First-principles data

| Formula | Symmetry | Case | Method | Magnetic moment [μB per atom] |
|---|---|---|---|---|
| strontium manganite | R-3c | ferromagnetic (0001) sheets with alternating magnetization | r2SCAN | 0.0 |